DFT results

Within optB88-vdW//r2SCAN+rVV10, the reaction O-H* + HfCpCl3 → O-HfCl3* + CpH (HfCpCl3 = trichloro(cyclopentadienyl)hafnium) on O-covered TiN(111) (1 ML O in the sites the next N layer would occupy), 1/3 of the O carrying H (0.93 nm² cell) (remark: not checked against measurements) is found to have a ΔEr for forming the adsorbed products from the non-interacting reactants of -1.68 eV, a net reaction energy with reactants and products at infinite separation of -1.19 eV and a gaseous product desorption energy of 0.50 eV.